monoclinic ZrO2 (space group P21/c), Zn on Zr's site / DFT-r2SCAN / dNN(Zn–O) at q = 0: 1.99 Å / off-center displacement of Zn (charge state 0): 0.30 Å